Cd2Si2P3As (C2)
functional: mBJ
calculated band-gap energy: 1.98 eV

SrRuCdH6 (Cm)
functional: rev-vdW-DF2
remark: doubtful
reciprocal of the direction-averaged inverse hole effective mass: 6.364 m_0

orthorhombic Ba2 Na1 Sr1 (No. 47)
functional: LDA
calculated band-gap energy: 0.00 eV

tetragonal Ca1 Cd4 Zn2 (No. 139)
functional: MACE-MPA-0 (machine-learned potential)
mean atomic volume: 21.7 Å³/atom

monoclinic Al1 Ga1 Se3 (No. 9)
functional: r2SCAN
remark: doubtful
effective mass of electrons: 0.28 m_0

tetragonal TaNi3
functional: r2SCAN
unit-cell parameter a: 3.599 Å
lattice parameter c: 7.414 Å
volumetric mass density: 12.35 g/cm^3
average nearest-neighbor distance ⟨d_NN⟩: 2.545 Å
experimental value: a = 3.627, c = 7.455 Å (D022)

Ir3In (I4/mmm)
functional: PET-OMAD-S (machine-learned potential)
E_form: 0.08 eV atom⁻¹

Ga4CN2O (I-42m)
functional: PBEsol
E_form: -0.60 eV atom⁻¹

cubic Cs2 F6 Na1 Zn1 (No. 225), under 16 GPa pressure
functional: r²SCAN+D3(BJ)
mean atomic volume: 13.2 Å³/atom

tetragonal Be1 Cu2 Se4 Si1 (No. 121)
functional: LDA
calculated band-gap energy: 0.49 eV

tetragonal Co1 Hf1 Mo1 Ti1 (No. 99), lattice parameters set to HfTiMoPt values
functional: r2SCAN
magnetic moment: 0.12 μB/atom

orthorhombic Al4 Ni3 Pt1 (No. 65)
functional: r²SCAN-L
mean atomic volume: 12.5 Å³/atom

orthorhombic Cr3 Nb1 (No. 71), lattice parameters set to VCr3 values
functional: HSE06
frequency of the lowest Γ-point optical mode (negative values denote imaginary frequencies): 231.9 cm^-1

tetragonal F2 Ni1 O2 Sr2 (No. 139)
functional: MACE-MPA-0 (machine-learned potential)
C44: 32.38 GPa
Poisson's ratio (Voigt–Reuss–Hill average): 0.248
longitudinal sound speed in the polycrystalline material: 5.109 km s⁻¹
polycrystalline transverse sound velocity: 2.956 km s⁻¹
Debye temperature Θ_D from the average sound velocity: 394.7 K

trigonal Ga1 Ge1 Sb1 (No. 164)
functional: PET-OMAD-S (machine-learned potential)
frequency of the lowest Γ-point optical mode (negative values denote imaginary frequencies): 35.41 cm^-1

W5Mo4 (C2/m)
functional: r2SCAN
D(E) averaged from about 0.2 eV below to about 0.2 eV above E_F: 0.457 states/eV per atom

orthorhombic Al3 As1 Sb2 (No. 44), under 6 GPa pressure
functional: PET-OMat-S (machine-learned potential)
mean atomic volume: 25.4 Å³/atom

tetragonal Na2 Se4 Ta1 Tl1 (No. 121)
functional: rev-vdW-DF2
E_form: -0.86 eV atom⁻¹

tetragonal Ni1 Si2 V2 (No. 127)
functional: HSE06
E_form: -0.49 eV atom⁻¹

cubic Ca1 Ga1 Nb1 Os1 (No. 216)
functional: MN15-L
remark: doubtful
reciprocal of the direction-averaged inverse hole effective mass: 0.770 m_0

hexagonal Co2 Nb1 Ru3 (No. 187)
functional: SevenNet-0 (machine-learned potential)
mean atomic volume: 13.9 Å³/atom

TiPtCuAl (F-43m)
functional: PBEsol
D(E) averaged from about 0.2 eV below to about 0.2 eV above E_F: 0.395 states/eV per atom
average band velocity magnitude at E_F: 2.594 10⁵ m/s
modulus of rigidity (Hill average): 45.09 GPa
Hill-averaged Young's modulus: 124.8 GPa
C11: 195.6 GPa
C12: 171.4 GPa

rhombohedral F6 Na1 Rb2 Tl1 (No. 148), -2.25% (0001) biaxial strain, out-of-plane dimension fixed
functional: r2SCAN
frequency of the lowest Γ-point optical mode (negative values denote imaginary frequencies): -32.46 cm^-1
average ε_∞: 2.228
orientationally averaged refractive index in the long-wavelength limit: 1.493
optical birefringence (extraordinary minus ordinary): 0.000

SnPbSi2O8 (Cmm2)
functional: PBEsol
Debye temperature Θ_D from the average sound velocity: 605.3 K

orthorhombic Mo5 Ta3 (No. 65)
functional: r2SCAN
D(E) averaged from about 0.2 eV below to about 0.2 eV above E_F: 0.489 states/eV per atom

trigonal Cu2 La1 P2 (No. 164)
functional: SCAN+rVV10
mean atomic volume: 18.1 Å³/atom

NaBeP (P4/nmm)
functional: PET-OMAD-S (machine-learned potential)
frequency of the lowest Γ-point optical mode (negative values denote imaginary frequencies): 155.3 cm^-1

rhombohedral Se2 V1 (No. 160), under 2 GPa pressure
functional: PBEsol+DMFT
largest long-lived d-shell local moment in the paramagnetic state: 0.551 Bohr magnetons
maximum instantaneous local moment of a d shell: 1.867 Bohr magnetons
QP mass enhancement: 1.565

tetragonal La1 O4 Sb1 (No. 88)
functional: HSE06
frequency of the lowest Γ-point optical mode (negative values denote imaginary frequencies): 88.34 cm^-1

tetragonal As1 Ba1 Fe2 P1 (No. 107), -0.75% [100] uniaxial strain
functional: r2SCAN
frequency of the lowest Γ-point optical mode (negative values denote imaginary frequencies): 95.67 cm^-1

Al4PAs3 (Pmm2)
functional: r2SCAN
remark: doubtful
reciprocal of the direction-averaged inverse hole effective mass: 0.323 m_0

tetragonal N6 Ti5 Zr1 (No. 123)
functional: PBEsol
ab-plane electron-phonon resistivity at room temperature: 17.52 μΩ-cm
c-axis electron-phonon resistivity at room temperature: 30.35 μΩ-cm
λ_ep: 0.708
electronic MFP λ_e (T = 300 K): 3.812 nm